Calculated properties

Q: What does r2SCAN on HSE06 geometries give for a vanadium-for-Ti substitution in tetragonal strontium titanium oxide (I4/mcm) (charge 0, spin 1/2, about C1 symmetry, nucleus: Ti with 6 O at 1.87 to 2.05 Å, 3.87 Å from the atom with the most spin, mean of 2 alike) (remark: hardly checked against measurements for such a metal; some of the distortion may be the host's own; in a test radical the isotropic part was over 25% off the all-electron value)?
A: The ⁴⁷Ti Fermi contact term a_iso is 0.97 MHz and the axial component of the ⁴⁷Ti hyperfine tensor, (A∥ − a_iso)/2 is 0.31 MHz.

Task: estimate the HSE06 on r2SCAN+rVV10 geometries result for the tetragonal (P42/nmc) phase of HfO₂ doped with Y on 6.25% of cation sites, with 1.56% of the O sites vacant for charge compensation (in-plane lattice fixed to the polar phase's (001) plane at -2% biaxial strain, most stable orientation of this phase, one Hf₃₀Y₂O₆₃ special quasirandom structure) (remark: the same calculation in r2SCAN+rVV10 missed its lab check).
Answer: energy above the polar Pca2_1 film 27.7 meV per formula unit